{"formula": "wurtzite ZnO", "sg": "P63mc", "case": "Br on O's site, charge +1", "xc": "HSE06", "d_Br–Zn (3 nearest Zn) [angstrom]": 2.43, "Br–Zn stretching force constant for the 3 nearest Zn neighbors [eV/Å²]": 4.3, "interatomic distance r(Br–Zn) to the 4th closest Zn atom [angstrom]": 2.50, "Br–Zn stretching force constant for the 4th nearest Zn atom [eV/Å²]": 3.0}